Calculated properties

Calculations on monoclinic InLa8Mg2 (space group C2/m, No. 12) with PET-OMat-S (machine-learned potential) yield an arithmetic mean of the Voigt and Reuss shear moduli of 14.23 GPa, an E_Hill of 36.82 GPa, an isotropic Poisson ratio (VRH) of 0.294, a polycrystalline P-wave velocity of 2.947 km/s, a transverse acoustic velocity v_T in polycrystalline form of 1.592 km/s and a θ_D^el of 162.8 K.
With PET-OMat-S (machine-learned potential), we obtain for trigonal TaZr4Hf3N8 (space group P3m1, No. 156) an arithmetic mean of the Voigt and Reuss shear moduli of 142.2 GPa, an E_Hill of 358.3 GPa, a second-order elastic constant C11 of 462.7 GPa, a second-order elastic constant C12 of 144.4 GPa, a second-order elastic constant C13 of 134.4 GPa and a second-order elastic constant C33 of 483.1 GPa.